triclinic SrCuO4 in #2 by DFT-PBEsol -> lowest optical phonon at the zone centre (negative if imaginary) 93.20 cm⁻¹
Sc2Cu2Sn in P4/mbm by DFT-PBEsol -> lowest optical phonon at the zone centre (negative if imaginary) 83.09 cm⁻¹